Calculated properties

With PBEsol, we obtain for Sn2Gd2O7 in #12 a magnetization M of 1.27 μ_B/atom.